Compound	Space group	Functional	Mean atomic volume [Å³/atom]
K2S11Sn2Y4	P4/ncc	r²SCAN+rVV10	27.2
Cl8KTl2W	P2/m	r²SCAN+U+rVV10	30.0
BrCCe	C2/m	r²SCAN+rVV10	23.6
LaNi	Cmcm	r²SCAN	22.7
Cl3HgSc	R-3	r²SCAN+rVV10	30.5
InO6Tl3	R-3	r²SCAN	14.4
Cr2HoO8Y	F222	r²SCAN+U	13.1
Cu2Mn2O7	Fdd2	r²SCAN+U	11.8